DFT results

r²SCAN run on monoclinic Th2Ta3O11 (Cm, monoclinic) finished: average volume per atom = 13.7 Å³ per atom